r2SCAN+D3(BJ)-ATM+SOC gives Cd4Sb2Se [I4/mmm] (on the lattice of Cd4Sb2S) a DOS near EF (about ±0.2 eV) of 0.370 states/eV per atom. r²SCAN predicts that TiGeSi2O8 [Pm] has a cell parameter a of 4.337 Å, a lattice constant b of 2.787 Å, a lattice parameter c of 8.768 Å, a crystallographic density Dx of 4.773 g/cc, a mean distance to the closest neighbouring atom of 1.820 Å and a conventional unit-cell parameter β of 90.06 °. MACE-MPA-0+D3(BJ) (machine-learned potential) predicts that MgSc2SnO6 [P-3m1] has an elastic constant C44 of 28.42 GPa and a Poisson's ratio from the Hill-averaged bulk and shear moduli of 0.323. HSE predicts that MgGeZnSe3 [P3m1] has a computed band-gap energy of 0.55 eV. GGA-PBEsol predicts that Pb3ZnSSe3 [Amm2] (at 2 GPa) has an atomic volume of 25.5 A^3/atom. GGA-PBEsol predicts that MgHg5S2Te4 [P3m1] has an atomic volume of 31.2 A^3/atom. MS1 gives Mg3La3Pt2Pd [P-62m] an atomic volume of 23.4 A^3/atom. LDA predicts that fcc Ar [Fm-3m] (remark: doubtful) has a hole eff. mass (directional harmonic avg.) of 1.825 m₀.